First-principles data

Task: estimate the DFT-r2SCAN result for the Ni5Ir(010) surface (Amm2, No. 38) (t_film = 3.8 Å).
Answer: mean nearest-neighbor separation 2.345 Å, film thickness measured between the outermost atomic centers 2.583 Å and shortest interatomic distance 2.250 Å

Task: estimate the SOGGA result for Ni2V3 (Fmmm, No. 69).
Answer: average volume per atom 11.7 Å³/atom